When NbI2Br2 [Immm, No. 71] is calculated with strained cells' levels (r2SCAN, without spin-orbit coupling), the holes' deformation potential is 1.0 eV.

We ran r2SCAN on the (11-3) surface of Sr2NdBiO6 [P21/c] and found that its surface energy is 1.01 J/m².